Computed values

## A-La2O3, scandium replacing lanthanum (ScLa), total magnetic moment 0 μB for q = 0 and 1 μB for q = -1
DD-r²SCAN results
remark: the host itself traps this carrier about as well
acceptor ionization energy (1−/0): 5.40 eV
(1−/0) acceptor level below the conduction band: 0.63 eV

## ferroelectric orthorhombic HfO2, yttrium-nitrogen pair (YHf–NO), lowest-energy configuration for each charge state
HSE06 hybrid DFT results
remark: not checked against measurements
(0/1+) donor level above the valence band: 1.98 eV
pressure coefficient of ε(+1/0) − E_V: -8 meV/GPa
∂(E_CBM − ε(+1/0))/∂P: 16 meV/GPa

## low quartz (SiO2), boron interstitial (B_{i}), net magnetization 0 μB (q = +1), 1 μB (q = 0), metastable geometry for q = +1
DD-r²SCAN results
remark: one charge is never the lowest (negative U)
(0/1+) donor level above the valence band: 6.30 eV
donor ionization energy (0/1+): 4.28 eV